Relaxed structures from a DFT study of these cases:
- solid Cr(C14H16)(CO)3 (C14H16 has SMILES C=C(C)CC1=C(C)Cc2ccccc21); molecular crystal
- gaseous Cr(C14H16)(CO)3 (C14H16 has SMILES C=C(C)CC1=C(C)Cc2ccccc21)

They can include metastable forms, forms that only their symmetry keeps from distorting, and reference structures, such as a clean host or a free molecule. Many lattices were held, and may come from another functional.

The crystal (Cr(C14H16)(CO)3), relaxed in rev-vdW-DF2 with the lattice free:
{"group": "P2_1/c", "cell": {"a": 8.432, "b": 13.621, "c": 13.879, "beta": 112.74}, "sites": [["C", "4e", 0.0162, 0.1392, 0.1103], ["C", "4e", 0.0277, 0.0311, 0.8457], ["C", "4e", 0.0716, 0.0552, 0.1774], ["C", "4e", 0.1324, 0.6352, 0.4817], ["C", "4e", 0.1417, 0.6784, 0.242], ["C", "4e", 0.1492, 0.2186, 0.1539], ["C", "4e", 0.1774, 0.0356, 0.9399], ["C", "4e", 0.1961, 0.5994, 0.9431], ["C", "4e", 0.229, 0.5462, 0.5072], ["C", "4e", 0.2292, 0.0796, 0.4836], ["C", "4e", 0.2355, 0.0779, 0.2627], ["C", "4e", 0.2454, 0.51, 0.9252], ["C", "4e", 0.2828, 0.1709, 0.2492], ["C", "4e", 0.3099, 0.5159, 0.2832], ["C", "4e", 0.3289, 0.0054, 0.3471], ["C", "4e", 0.4045, 0.6623, 0.4043], ["C", "4e", 0.441, 0.225, 0.3153], ["Cr", "4e", 0.2073, 0.5926, 0.3498], ["H", "4e", 0.0096, 0.5943, 0.7065], ["H", "4e", 0.0966, 0.2134, 0.6737], ["H", "4e", 0.1396, 0.6107, 0.0013], ["H", "4e", 0.1547, 0.1375, 0.4296], ["H", "4e", 0.1678, 0.0625, 0.5385], ["H", "4e", 0.1742, 0.6987, 0.5333], ["H", "4e", 0.2048, 0.2407, 0.0969], ["H", "4e", 0.213, 0.6643, 0.9015], ["H", "4e", 0.2549, 0.1023, 0.9592], ["H", "4e", 0.3385, 0.5658, 0.8115], ["H", "4e", 0.346, 0.5422, 0.578], ["H", "4e", 0.3571, 0.1115, 0.5283], ["H", "4e", 0.408, 0.213, 0.8554], ["H", "4e", 0.4618, 0.0315, 0.3896], ["H", "4e", 0.467, 0.6779, 0.1245], ["H", "4e", 0.4952, 0.7427, 0.7332], ["O", "4e", 0.1, 0.7374, 0.1743], ["O", "4e", 0.3789, 0.0345, 0.7424], ["O", "4e", 0.4674, 0.2086, 0.0617]]}

A free molecule (17 C, 1 Cr, 16 H and 3 O atoms), relaxed in rev-vdW-DF2:
37
pbc="F F F"
H 0.686 -4.127 -0.141
H -0.409 -3.593 -1.551
H 2.072 -0.934 0.485
H 2.43 -2.672 0.674
H 3.166 -1.728 -0.655
H 3.056 1.955 -1.334
H 2.187 2.517 -2.769
H 2.689 0.811 -2.648
H 1.572 -0.996 -2.663
H -0.12 -1.522 -2.598
H 0.895 2.855 0.169
H -0.049 3.251 -1.276
H -3.755 -0.833 0.918
H -3.84 1.528 1.709
H -1.807 -1.636 -0.452
H -2.034 3.159 1.085
O -1.891 1.036 4.504
O 1.714 1.148 2.271
O -0.439 -2.431 2.613
C -1.578 0.764 3.409
C 0.602 0.821 2.074
C -0.707 -1.348 2.258
C 0.422 -3.366 -0.878
C 1.088 -2.208 -0.955
C 1.001 1.349 -1.408
C 0.338 0.163 -1.359
C 2.246 -1.876 -0.06
C 2.294 1.663 -2.078
C 0.717 -1.15 -1.981
C 0.264 2.414 -0.624
C -2.982 -0.13 0.607
C -3.026 1.209 1.058
C -1.88 -0.586 -0.17
C -2.004 2.137 0.708
C -0.876 0.33 -0.552
C -0.931 1.681 -0.078
Cr -1.111 0.345 1.691

A free molecule (17 C, 1 Cr, 16 H and 3 O atoms), relaxed in rev-vdW-DF2:
37
pbc="F F F"
H -2.076 -2.262 2.834
H -0.281 -2.758 2.778
H -1.622 0.942 1.396
H -2.726 0.032 2.461
H -1.522 1.16 3.148
H 2.522 3.23 1.405
H 1.439 2.465 2.597
H 0.78 3.535 1.336
H 1.039 0.426 3.047
H 1.403 -1.181 2.393
H 0.854 2.576 -1.272
H 2.554 2.094 -1.138
H 0.335 -3.323 -2.119
H 0.841 -1.787 -4.014
H 0.296 -2.451 0.239
H 1.4 0.627 -3.597
O -1.912 2.101 -1.052
O -3.054 -1.895 -0.451
O -2.36 -0.495 -4.362
C -1.491 1.051 -1.369
C -2.157 -1.374 -0.995
C -1.738 -0.514 -3.369
C -1.033 -1.969 2.698
C -0.692 -0.699 2.449
C 1.361 1.603 0.615
C 1.026 0.319 0.913
C -1.7 0.409 2.357
C 1.535 2.755 1.542
C 0.759 -0.294 2.258
C 1.522 1.788 -0.879
C 0.611 -2.288 -1.917
C 0.894 -1.414 -2.991
C 0.591 -1.797 -0.581
C 1.211 -0.045 -2.759
C 0.934 -0.45 -0.335
C 1.209 0.425 -1.435
Cr -0.752 -0.546 -1.828

A free molecule (17 C, 1 Cr, 16 H and 3 O atoms), relaxed in rev-vdW-DF2:
37
pbc="F F F"
H 1.932 2.381 -2.847
H 2.344 0.583 -3.113
H -1.035 1.812 -0.997
H -0.244 3.032 -2.032
H -1.521 1.967 -2.69
H -3.724 -0.538 -0.903
H -3.487 -2.257 -1.25
H -2.862 -1.028 -2.381
H -0.897 -0.603 -3.062
H 0.768 -1.097 -2.706
H -2.408 -0.972 1.506
H -2.012 -2.646 1.084
H 3.566 -0.68 1.555
H 2.292 -1.404 3.571
H 2.375 -0.306 -0.626
H -0.175 -1.859 3.436
O 1.283 1.772 4.485
O -1.874 1.788 1.647
O 1.997 2.934 0.525
C 1.096 1.277 3.44
C -0.804 1.309 1.728
C 1.544 1.98 1.03
C 1.613 1.337 -2.809
C 0.381 0.998 -2.411
C -1.729 -1.237 -0.551
C -0.488 -0.888 -0.985
C -0.651 2.012 -2.01
C -3.005 -1.266 -1.319
C -0.06 -0.454 -2.357
C -1.709 -1.594 0.92
C 2.504 -0.905 1.47
C 1.778 -1.313 2.613
C 1.831 -0.696 0.234
C 0.38 -1.571 2.542
C 0.451 -0.978 0.141
C -0.271 -1.382 1.31
Cr 0.819 0.492 1.812
